DFT (r2SCAN) predicts that Li3LaBi2 (space group P-3m1) has a formation energy from the elements of -0.89 eV per atom.

DFT (r2SCAN) predicts that Ba6Bi2Al12O27 (space group R3) has a minimum aluminum–oxygen bond distance d$_{min}$ of 1.74 Å, a minimum bismuth–oxygen bond distance d$_{min}$ of 2.18 Å and a minimum barium–oxygen bond distance d$_{min}$ of 2.67 Å.

r2SCAN shifted to the HSE06 gap predicts that Cs$_{2}$Pd(SeO$_{3}$)$_{2}$ (space group C2/m, No. 12) has a n (λ = 589 nm, E at 51° to a) of 1.77, a RI at 589 nm (20° from the c axis) of 1.79 and a refractive index for 589 nm light polarised parallel to the b-axis of 1.99.

DFT (r2SCAN) gives CdUTiO$_{6}$ (space group P$\bar{3}$1c, No. 163) a number of 4d electrons per cadmium atom in filled states of 9.9, an occupied Cd 4d band center relative to the valence band maximum of -6.31 eV, a number of 6d electrons per uranium atom in filled states of 1.6, an occupied U 6d band center relative to the valence band maximum of -3.44 eV, a number of 5f electrons per uranium atom in filled states of 2.5 and an occupied U 5f band center relative to the valence band maximum of -1.83 eV.

DFT (r2SCAN) gives CaNiPdAl$_{5}$ (space group Imm2, No. 44) an ε′(633 nm) of -1.7 and an imaginary relative permittivity (2nk) at 633 nm of 19.

DFT (r2SCAN) gives Ta4NbIr5 (space group P4/mmm) a L* (CIELAB colour) of 76, a colour parameter a* of -3, a CIELAB b* (+ yellow, − blue) of -6 and a CIELAB chroma of 7.

DFT (r2SCAN) predicts that VMnB2 (space group Amm2) has a V/N of 8.8 Å3/atom.

hybrid DFT (HSE06) predicts that LiSr$_{2}$TcH$_{6}$ (space group P$\bar{3}$m1, No. 164) has a computed bandgap of 2.78 eV.

DFT (r2SCAN) gives In$_{5}$Sn (space group C2/m, No. 12) a plasma frequency ω$_{p}$ of 8.81 eV, a v$_{F}$,rms of 13.8 ×10⁵ m/s, an interconnect figure of merit ρλ of 9.04 ×10⁻¹⁶ Ω m², a ħω_p,min of 8.29 eV, a largest intraband plasma frequency of 9.41 eV and a ρλ product along the best axis of 7.92 ×10⁻¹⁶ Ω m².

DFT (r2SCAN) gives Sr$_{2}$Rh$_{4}$Sn$_{3}$As (space group P$\bar{4}$m2, No. 115) an electronic DOS at the Fermi energy of 0.47 per eV per atom.

DFT (r2SCAN) predicts that Ag5SeF4 (space group I4/m) has a net magnetic moment μ of 0.00 μB/atom.

DFT (r2SCAN) predicts that Ca$_{2}$AgZn (space group P4/mmm, No. 123) has a V/N of 24.7 Å3/atom.

DFT (r2SCAN) gives Y$_{4}$PtSn$_{8}$ (space group Pmm2, No. 25) an ε″ (interband, 3 eV) of 15 and an ε″ (interband, 5 eV) of 7.8.

r2SCAN+rVV10 gives Y$_{2}$Te$_{5}$ (space group Cmcm, No. 63) an average volume of yttrium atoms by Bader partitioning of 16.3 Å³ and an average volume of tellurium atoms by Bader partitioning of 34.8 Å³.

DFT (r2SCAN) gives Sr$_{2}$CoN$_{2}$ (space group C2/m, No. 12) an electron band mass of 1.30 mₑ.

DFT (r2SCAN) gives RbKCd3O4 (space group Cm) an E(VB) − E(VB−1) of 0.05 eV.

r2SCAN+rVV10 gives C14H19NO4S (space group P21) an E(VB) − E(VB−1) of 0.00 eV.

DFT (r2SCAN) predicts that LuSi (space group Cmcm) has a formation energy from the elements of -0.85 eV per atom.

DFT (r2SCAN) gives KAgGeF$_{6}$ (space group P312, No. 149) a number of 4p electrons per germanium atom in filled states of 0.7, an occupied Ge 4p band center relative to the valence band maximum of -5.92 eV, a number of 2p electrons per fluorine atom in filled states of 5.6 and an occupied F 2p band center relative to the valence band maximum of -3.92 eV.

DFT (r2SCAN) predicts that La2NiPt6Ge (space group C2/m) has an average volume of lanthanum atoms by Bader partitioning of 20.9 Å³, an average volume of nickel atoms by Bader partitioning of 12.6 Å³, an average volume of platinum atoms by Bader partitioning of 21.9 Å³ and an average volume of germanium atoms by Bader partitioning of 13.7 Å³.

DFT (r2SCAN) predicts that Mo$_{2}$Ir$_{5}$Pd (space group Amm2, No. 38) has an electronic DOS at the Fermi energy of 0.65 per eV per atom.

DFT (r2SCAN) predicts that Mg$_{2}$Zn$_{2}$In (space group P4/mbm, No. 127) has a mean Bader effective charge Q$_{B}$ of Mg of 1.51 e, a mean Bader effective charge Q$_{B}$ of Zn of -1.16 e and a mean Bader effective charge Q$_{B}$ of In of -0.71 e.

r2SCAN+rVV10 gives monoclinic Cu2K3RbP2 (space group Pm, #6) a formation energy from the elements of -0.42 eV per atom.

r2SCAN+U predicts that Ag2FeGaO4 (space group P-3m1) has a hole effective mass m$_{h}$* in the (001) plane of 3.5 mₑ and a hole effective mass along the c axis of 4.9 mₑ.

DFT (r2SCAN) predicts that SrAg2RuF8 (space group P2/m) has a largest sphere-integrated spin magnetisation of 1.12 μ_B.

DFT (r2SCAN) gives Sc$_{6}$BiAs$_{2}$P$_{3}$ (space group C2/m, No. 12) an average volume of scandium atoms by Bader partitioning of 11.1 Å³, an average volume of bismuth atoms by Bader partitioning of 34.8 Å³, an average volume of arsenic atoms by Bader partitioning of 30.3 Å³ and an average volume of phosphorus atoms by Bader partitioning of 28.5 Å³.

DFT (r2SCAN) predicts that Na$_{2}$AcIO$_{6}$ (space group P2$_{1}$/c, No. 14) has an n-type DOS effective mass of 0.61 mₑ, a 300 K effective density of conduction-band states N$_{C}$ of 1.2e+19 per cm³, a splitting between the lowest and second-lowest conduction bands of 0.00 eV, a hole mass of 3.3 mₑ, a m$_{h}$* (DOS) of 7.1 mₑ and an effective density of states for holes at T = 300 K of 4.8e+20 per cm³.

r2SCAN+rVV10 shifted to the HSE06 gap gives NaCdPS4 (space group I-4) a refractive index in the long-wavelength limit of 2.05, an electronic dielectric constant of 4.21, a refractive index at a wavelength of 589 nm of 2.12, a long-wavelength birefringence of 0.096, a Δn(589 nm) of 0.102 and a reciprocal dispersive power of 20.

DFT (r2SCAN) gives Y$_{6}$P$_{3}$SeS$_{2}$ (space group C2/m, No. 12) an electronic DOS at the Fermi energy of 0.32 per eV per atom.

DFT (r2SCAN) gives CuNiSbSe3 (space group P212121) an n-type DOS effective mass of 0.78 mₑ, a 300 K effective density of conduction-band states N$_{C}$ of 1.7e+19 per cm³, a splitting between the lowest and second-lowest conduction bands of 0.27 eV, a hole mass of 0.87 mₑ, a m$_{h}$* (DOS) of 2.7 mₑ and an effective density of states for holes at T = 300 K of 1.1e+20 per cm³.

hybrid DFT (HSE06) gives C$_{12}$H$_{14}$N$_{2}$O$_{2}$ (space group P$\bar{1}$, No. 2) a computed bandgap of 2.88 eV.

DFT (r2SCAN) gives MgTiPdZn (space group F$\bar{4}$3m, No. 216) a plasma frequency ω$_{p}$ of 3.51 eV, a v$_{F}$,rms of 3.45 ×10⁵ m/s and an interconnect figure of merit ρλ of 15.8 ×10⁻¹⁶ Ω m².